With PBEsol on HSE06 geometries, we obtain for a defect pair of a N-for-C substitution and a B-for-C substitution in 4H-silicon carbide (4H polytype, charge +1, spin 1/2, on the hexagonal site of C and the quasi-cubic site of C, about C1 symmetry, nucleus: N with 4 Si at 1.89 to 1.91 Å, part of the defect, 3.09 Å from the atom with the most spin) an isotropic ¹⁴N hfcc of -0.19 MHz, a ¹⁴N dipolar HFCC A_dip (A∥ = A_iso + 2A_dip) of 0.34 MHz, a C_Q(¹⁴N) of -0.31 MHz and a local spin population from Voronoi analysis of 0.005 electrons.